DFT results

cleavage of SiCH₃* into CH₃* and Si* on Al/Cu-terminated η2-CuAl(001) (setting with b shortest and a longest)
functional: harmonic transition-state theory on rev-vdW-DF2
remark: this method missed its lab check on barriers
log10 of the forward rate constant in s⁻¹ (200 °C): 4.0
log10 of the forward rate constant in s⁻¹ (300 °C): 5.5
log10 of the forward rate constant in s⁻¹ (400 °C): 6.5
log10 of the backward rate constant in s⁻¹ (300 °C, per site at unit coverages): 3.7

a-In-Ga-O (cation ratio In:Ga = 2:1), In atom (bonded to 5 O; 2.54 Å from the defect) at interstitial H (charge -1; as a hydroxyl; nearest metals Ga at 2.4 Å, In at 2.5 Å, In at 2.7 Å, In at 2.7 Å and In at 2.8 Å)
functional: r²SCAN
remark: not checked against measurements; a learned potential made the glass; metals trap two of the electrons, and in HSE06 such forms are almost never as stable as charge +1; without the cell's charged background, about 0.2 eV higher per unit of positive charge; with the core hole its sign may differ
initial-state In 1s binding-energy shift (relative to its element's mean in the defect-free film): -0.25 eV
initial-state In 1s binding-energy shift (relative to the same atom without the defect): -0.09 eV

(010)-oriented monoclinic HfO₂ between two (001)-oriented TiN electrodes with O added at an areal density of 7.5 nm⁻², N atom (bonded to 1 N at 1.40 Å and 3 Ti at 2.01 to 2.07 Å; 2.6 Å from the defect's centre; in the electrode's outer plane) at interstitial O (0.3 Å into the electrode from the electrode's outer plane) in a stack
functional: LAK ΔSCF on r²SCAN geometries
remark: atoms' shifts narrowly missed their lab check; one small model of the interface; includes a wider rearrangement of the stack; atoms move off their sites
core-level N 1s binding energy (from the Fermi level, calibrated to one measured line): 397.49 eV
core-level N 1s binding-energy shift (relative to the mean line inside the electrode without the defect): 0.50 eV

amorphous phase of In-Ga-Zn-O with 1:2:1 cation stoichiometry, O atom (bonded to 1 In, 1 Ga and 1 Zn; 3.12 Å from the defect) at interstitial H (charge -1; as H on metal; nearest metals Zn at 1.7 Å, Ga at 1.9 Å, Zn at 2.4 Å, Ga at 2.5 Å and In at 3.4 Å)
functional: HSE06 on r²SCAN geometries
remark: such values missed their lab check; a learned potential made the glass; usually not the lowest form at this charge
quadrupole coupling C_Q of ¹⁷O: -3.88 MHz

β-Si₃N₄(0001) surface terminated with 6.0 NH₂ and 6.0 NH per nm², band of the wag of NH2 bonded to two Si (one mode per cell) at the reacting site after the step N-MoF5* + N2H4 → N-MoF4(NHNH2)* + HF (earlier: MoF6 binds at N-H and loses F as HF; one surface proton had also moved), lateral cell size 1.5 nm²
functional: GGA-PBEsol
remark: not checked against measurements; the product may have lower forms
infrared intensity (per cell, field normal to the surface): 15 km/mol

diamond (carbon), O_C-Be_C pair, charge +1, spin 1/2, about Cs symmetry, nucleus: C with 4 C at 1.53 to 1.56 Å, 2.42 Å from the atom with the most spin, mean of 2 alike
functional: HSE
principal ¹³C hyperfine value (smallest in size): 10.6 MHz
principal ¹³C hyperfine value (middle in size): 10.7 MHz
principal ¹³C hyperfine value (largest in size): 26.5 MHz
core-polarization part of the isotropic ¹³C hyperfine coupling: -5.40 MHz

gallium arsenide, Hᵢ-Se_As pair, charge 0, atom: Ga with 1 H at 1.62 Å and 3 As at 2.42 Å, 1.6 Å from the defect
functional: r²SCAN
Bader charge of Ga (ground state): 0.74 e
change in the Bader charge of Ga (from the perfect crystal): 0.07 e

bare wurtzite ZnO(10-10), recoil ejection of Zn from the surface, kick along the outward normal to the Zn atom, which has 4 Zn-O bonds to the surface and lies 0.84 Å below the highest atom, 1.34 nm² cell at 0 K
functional: r²SCAN+rVV10 on r²SCAN geometries
remark: not checked against measurements
frozen-atom removal energy (to take neutral Zn far away with every atom frozen): 7.99 eV

Sc_Ti in TiSi₂(131) (C54 phase, Si/Ti termination, site depth 0.6 Å), shortest axis a, longest axis c
functional: r²SCAN+rVV10 on rescaled rev-vdW-DF2 geometries
remark: the same calculation in rev-vdW-DF2 missed its lab check on pure metals
substitution energy (Sc taken from solid Sc, Ti returned to solid Ti): 0.26 eV
segregation energy (from the like site 4.6 Å deep, negative if this site is favored): -0.55 eV

aluminum nitride, Co_Al defect, charge 0, spin 2, about Cs symmetry, nucleus: Al with 4 N at 1.88 to 1.90 Å, 3.09 Å from the atom with the most spin
functional: PBEsol on HSE06 geometries
remark: not a gapped ground state in this method
quadrupole coupling eQVzz/h of ²⁷Al: 1.88 MHz
net spin on the atom (in its Voronoi cell): 0.011 electrons

tungsten disilicide (space group I4/mmm), Y solute, Δμ_i ≤ 0 and vacancy E_f ≥ 0 as the only bounds on the rich limits, no limits from other compounds
functional: PBEsol on r²SCAN geometries
remark: the same calculation in r2SCAN missed its lab check; may not be converged with the cell's size; this route is in doubt
equilibrium activation energy of diffusion by W vacancies, from its most stable site (W-rich): 8.99 eV
equilibrium activation energy of diffusion by W vacancies, from its most stable site (Si-rich): 7.66 eV

2H-molybdenum disulfide (space group P6₃/mmc), O_S-O_S pair, 2H polytype, at the measured lattice, charge 0, D3h symmetry, local vibrational mode: the highest of 4, shared by the defect's O and O
functional: GGA-PBEsol
harmonic wavenumber: 649 cm-1

Cl elimination from adsorbed SiHCl₃ to adsorbed SiHCl₂ on Si-terminated IrSi(011) (lattice axes b < a < c) carrying 19.1 Ir/nm², simulation cell of 1.57 nm² in the surface plane
functional: harmonic transition-state theory on rev-vdW-DF2
remark: this method missed its lab check on clean surfaces' barriers; the surface itself rearranges; it may split as it lands; the saddle is mainly another motion than the bond's breaking
log10 of the forward rate constant in s⁻¹ (200 °C): 9.8
log10 of the forward rate constant in s⁻¹ (300 °C): 10.2
log10 of the forward rate constant in s⁻¹ (400 °C): 10.5

the reaction SiF3N(CH3)2* → N(CH3)2* + SiF3* on Ni/Si-terminated NiSi(111)
functional: harmonic transition-state theory on r²SCAN+rVV10//rev-vdW-DF2
remark: the same calculation in rev-vdW-DF2 missed its lab check on barriers
log10 of the reaction probability per collision from the gas (300 °C): -0.6

germanium-substituted rock-salt MgO with 2 Mg vacancies, 2 Ge for Mg per 16 formula units, lowest-energy config. found, stress = 0, SG P4mm, pseudocubic a ≤ b ≤ c
functional: r²SCAN+rVV10
remark: not checked against measurements; functionals disagree on whether it's polar; includes local shifts around the defects
mean polar displacement of Mg along a: 0.004 Å
mean polar displacement of Mg along b: 0.000 Å
mean polar displacement of Mg along c: 0.000 Å

clean Cu(111), O atom (bonded to C and Al, and to Cu of the surface) of intact adsorbed AlMe2(OiPr), areal coverage of 0.67 per square nanometer
functional: PBEsol ΔSCF on r²SCAN+rVV10 geometries
remark: not checked against measurements
core-level O 1s binding-energy shift (relative to O bonded to C and Al in gaseous AlMe2(OiPr), after adding the adsorbate-free surface's work function): -1.03 eV

Hf(NMe2)4 adsorbed on fluorinated anatase TiO2(101), with 5.2 terminal F and 5.2 bridging F per nm², coverage 0.86 per nm², reacted: its Hf on 2 F, rearranged, and in the adsorbate 1 N-N bond formed
functional: rev-vdW-DF2//r²SCAN+rVV10
remark: not checked against measurements; electrons probably enter the slab's conduction band, so it's sensitive to the cell and method; other products may be lower
reactive adsorption energy from the gas (negative if exothermic): -2.37 eV

amorphous phase of In-Ga-Zn-O with 3:1:1 cation stoichiometry, O atom (bonded to 2 In and 2 Zn at 1.91 to 2.34 Å), quenched structure 6, no defects
functional: HSE06 on r²SCAN geometries
remark: such values missed their lab check; a learned potential made the glass
quadrupole coupling C_Q of ¹⁷O: 3.72 MHz

HZO (space group Pc), Ti_Hf-Al_Hf pair, polar orthorhombic phase, Hf and Zr in alternate (001) planes, charge 0, spin 1/2, about C1 symmetry, nucleus: Al with 6 O at 1.87 to 2.02 Å, part of the defect, 1.87 Å from the atom with the most spin
functional: PBEsol on HSE06 geometries
remark: a lower, rearranged state exists
quadrupole coupling eQVzz/h of ²⁷Al: -5.53 MHz
net spin on the atom (in its Voronoi cell): -0.007 electrons

HCOOH* → HCOO* + H* on Ru(0001) at an hfac precoverage of 1.3 nm⁻², 1.59 nm² cell, hfac: hexafluoroacetylacetonate
functional: harmonic transition-state theory on optB88-vdW//rev-vdW-DF2
remark: the same calculation in rev-vdW-DF2 missed its lab check on clean surfaces' barriers
log10 of the backward rate constant in s⁻¹ (300 °C, per site at unit coverages): 1.7

Al₂O₃/4H-SiC(0001), Si atom (bonded to 4 C at 1.87 to 1.94 Å; 3.0 Å from the defect's centre; 3.4 Å into the 4H-SiC from the interface at the Si face (0001) of 4H-SiC) at interstitial H (charge +1; 4.6 Å into the 4H-SiC from the interface at the Si face (0001) of 4H-SiC) in a stack
functional: HSE06 ΔSCF
remark: atoms' shifts narrowly missed their lab check; one small model of the interface; the frozen core made Si's shifts 12% too large in test molecules
core-level Si 2p binding-energy shift (relative to the same atom without the defect): 0.90 eV

monoclinic zirconia (space group P2₁/c), Pt_Zr defect, charge +1, spin 1/2, about C1 symmetry, nucleus: Pt with 6 O at 1.93 to 2.10 Å, part of the defect, 1.93 Å from the atom with the most spin
functional: r²SCAN on HSE06 geometries
net spin on the atom (in its Voronoi cell): 0.327 electrons

amorphous In-Ga-Zn oxide (In:Ga:Zn = 2:1:3), O atom (neighbours Zn at 1.87 Å (which has 3 O), In at 2.17 Å (6 O), In at 2.20 Å (5 O), In at 2.25 Å (5 O); 2.56 Å from the defect) at an O vacancy (charge +2; the missing O was bonded to 2 In, 1 Ga and 1 Zn; nearest metals In at 2.4 Å, In at 2.5 Å, Zn at 2.6 Å, Ga at 2.8 Å and Zn at 2.9 Å)
functional: LAK with a full core hole on r²SCAN geometries
remark: such values missed their lab check; a learned potential made the glass
shift of the onset of the O K-edge absorption (relative to the same atom without the defect): 0.09 eV
shift of the centroid of the O K-edge absorption (relative to the same atom without the defect): -0.30 eV

α-cristobalite SiO₂(101) with 4.9 Q³ silanols/nm², N atom (in C4H12NOSi; bonded to H, C and Si; accepting an H bond from O, donating an H bond to O) of the adsorbed product of the step O-SiH2(NHtBu)* + OH → O-SiH(NHtBu)(OH)* + H (earlier: SiH2(NHtBu)2 binds at O-H and loses NHtBu as tBuNH2), areal coverage of 0.61 per square nanometer
functional: PBEsol ΔSCF on r²SCAN+rVV10 geometries
remark: not checked against measurements; the product may have lower forms
core-level N 1s binding-energy shift (relative to N bonded to H, C and Si in gaseous SiH2(NHtBu)2): 0.44 eV